Calculated properties

1. F/AlN(0001) at θ = 0.75 F per surface Al, surface Al atom (bonded to 3 N and F; 1.8 Å below the adsorbate-free surface's top heavy atom) beside intact adsorbed EtSH, coverage 1.00 per nm²: PBEsol ΔSCF on r2SCAN+rVV10 geometries (remark: its lab check passed, but had no case like this; the slab has an unscreened polarization field; the slab's own field lowers the top's lines by roughly 0.55 eV against the substrate's; a bond of the surface opens) Al 2p3/2 BE shift from the substrate signal 0.81 eV
2. clean Cu<sub>2</sub>O(111), Al atom (in C4H10Al; bonded to 2 C, and to 2 O of the surface) of reacted AlEt3 (split into C4H10Al (on Cu and O) and C2H5O (with O from the slab, with no bond to the surface)), coverage 0.81 per nm²: PBEsol ΔSCF on r2SCAN+rVV10 geometries (remark: not checked against measurements; another termination may be more stable; the surface is metastable, as it has a lower form; other products may be lower) shift in Al 2p3/2 binding energy from that of Al bonded to 3 C in triethylaluminium vapour -0.62 eV
3. fluorinated (001)-oriented m-HfO<sub>2</sub> slab with 7.6 bridge-bonded F atoms per nm², Al atom (bonded to 3 Cl, and to O of the surface) of intact adsorbed AlCl3, coverage 0.95 per nm²: PBEsol ΔSCF on r2SCAN+rVV10 geometries (remark: not checked against measurements; one of several forms of this termination; the surface is metastable, as it has a lower form) Al 2p3/2 binding energy shift relative to Al bonded to 3 Cl in gas-phase AlCl<sub>3</sub> -1.93 eV
4. clean NiAl(110), surface Al atom (bonded to 6 Ni and 2 Al, and to N of the adsorbate; 0.2 Å above the adsorbate-free surface's top heavy atom) beside intact adsorbed EtNH2, coverage 1.08 per nm²: RPBE ΔSCF on r2SCAN+rVV10 geometries (remark: its lab check passed, but had no case like this) Al 2p3/2 BE shift from the substrate signal 0.31 eV
5. bare W(110), Al atom (in C2H6Al; bonded to 2 C, and to 4 W of the surface) of the adsorbed product of the step AlHMe2 → AlMe2* + H*, coverage 0.88 per nm²: RPBE ΔSCF on r2SCAN+rVV10 geometries (remark: not checked against measurements; the product may have lower forms) core-level Al 2p3/2 binding-energy shift (relative to Al bonded to H and 2 C in gaseous AlHMe2, after adding the adsorbate-free surface's work function) -2.76 eV
6. F-terminated amorphous Al<sub>2</sub>O<sub>3</sub> (7.2 F nm⁻²), surface Al atom (bonded to 2 F and O, and to F of the adsorbate; level with the adsorbate-free surface's top heavy atom) beside reacted CF2 (split into CF (on Al and O) and F (on Al)), coverage 0.90 per nm²: PBEsol ΔSCF on r2SCAN+rVV10 geometries (remark: its lab check passed, but had no case like this; one small patch, and a learned potential made the glass; the surface is metastable, as it has a lower form; other products may be lower) Al 2p3/2 BE shift from the substrate signal 0.13 eV
7. clean GaAs(110), Al atom (bonded to 2 C and Cl, and to As of the surface) of intact adsorbed AlMe2Cl, coverage 0.74 per nm²: HSE06 ΔSCF on r2SCAN+rVV10 geometries (remark: not checked against measurements) shift in Al 2p3/2 binding energy from that of Al bonded to 2 C and Cl in gas-phase dimethylaluminum chloride (DMAC) -2.36 eV
8. p(2×2) asymmetric-dimer reconstruction of clean Ge(100), Al atom (in C2H6Al; bonded to 2 C, and to 2 Ge of the surface) of the adsorbed product of the step AlMe3 → AlMe2* + Me*, coverage 0.78 per nm²: HSE06 ΔSCF on r2SCAN+rVV10 geometries (remark: not checked against measurements; the product may have lower forms) aluminum 2p3/2 core-electron binding energy shift (ΔCEBE) from Al bonded to 3 C in an isolated Al(CH₃)₃ molecule -2.13 eV
9. distorted cubic TaN(100) without adsorbates, Al atom (bonded to 3 C, and to N of the surface) of intact adsorbed AlEt3, coverage 0.65 per nm²: PBEsol ΔSCF on r2SCAN+rVV10 geometries (remark: not checked against measurements; the thin slab distorts; the surface is metastable, as it has a lower form; the slab is probably too thin, so it may be 0.4 eV off) core-level Al 2p3/2 binding-energy shift (relative to Al bonded to 3 C in gaseous AlEt3, after adding the adsorbate-free surface's work function) -2.09 eV
10. pristine copper (111) substrate, Al atom (in C2H6Al; bonded to 2 C, and to 3 Cu of the surface) of the adsorbed product of the step AlMe3 → AlMe2* + Me*, coverage 1.14 per nm²: r2SCAN ΔSCF on r2SCAN+rVV10 geometries (remark: not checked against measurements; the product may have lower forms) core-level Al 2p3/2 binding-energy shift (relative to Al bonded to 3 C in gaseous AlMe3, after adding the adsorbate-free surface's work function) -2.15 eV, initial-state part of the Al 2p3/2 shift (relative to Al bonded to 3 C in gaseous AlMe3, after adding the adsorbate-free surface's work function) 1.08 eV, final-state (screening) part of the Al 2p3/2 shift (relative to Al bonded to 3 C in gaseous AlMe3, after adding the adsorbate-free surface's work function) -3.23 eV
11. pristine aluminum (111) substrate, Al atom (in C4H10AlO; bonded to O and C, and to 2 Al of the surface) of the adsorbed product of the step AlMe2(OiPr) → AlMe(OiPr)* + Me*, coverage 0.91 per nm²: PBEsol ΔSCF on r2SCAN+rVV10 geometries (remark: not checked against measurements; the product may have lower forms) core-level Al 2p3/2 binding-energy shift (relative to Al bonded to O and 2 C in gaseous AlMe2(OiPr), after adding the adsorbate-free surface's work function) -2.26 eV
12. gaseous methylaluminium (AlMe), Al atom (bonded to C), isolated molecule: all-electron r2SCAN ΔSCF on r2SCAN+rVV10 geometries (remark: its lab check passed, but lacked some of these elements) Al 2p3/2 binding energy shift relative to Al bonded to 3 Cl in gas-phase AlCl<sub>3</sub> -1.83 eV
13. hydroxylated monoclinic ZrO<sub>2</sub> (-111) facet with 4.5 μ-OH groups per nm², Al atom (in CH3AlCl; bonded to C and Cl, and to 2 O of the surface) of the adsorbed product of the step O-H* + AlMe2Cl → O-AlMeCl* + CH4, coverage 0.75 per nm²: PBEsol ΔSCF on r2SCAN+rVV10 geometries (remark: not checked against measurements; the product may have lower forms) shift in Al 2p3/2 binding energy from that of Al bonded to 2 C and Cl in gas-phase dimethylaluminum chloride (DMAC) -2.46 eV
14. SiO<sub>2</sub>(101) (α-cristobalite, single SiOH: 4.9 nm⁻²), Al atom (in CH3AlClO3; bonded to C and Cl, and to 2 O of the surface) of the adsorbed product of the step O-AlMeCl* + O3 → O-AlCl(CH2-OOOH)* (earlier: AlMe2Cl monomer binds at O-H and loses Me as CH4), coverage 0.61 per nm²: HSE06 ΔSCF on r2SCAN+rVV10 geometries (remark: not checked against measurements; the product may have lower forms) shift in Al 2p3/2 binding energy from that of Al bonded to 2 C and Cl in gas-phase dimethylaluminum chloride (DMAC) -0.23 eV